According to r2SCAN+U, Cs3UI6 in #84 has a Js of 0.069 T.

At the r2SCAN level, LaMgCu5 in Pnma shows a Drude plasma frequency of 3.33 eV, a Fermi-surface rms average of vF of 4.22 ×10⁵ m/s, an interconnect figure of merit ρλ of 20.1 ×10⁻¹⁶ Ω m², a lowest Drude plasma frequency of 2.91 eV, a maximum Drude plasma frequency of 3.61 eV and a resistivity × MFP along the best axis of 17.9 ×10⁻¹⁶ Ω m².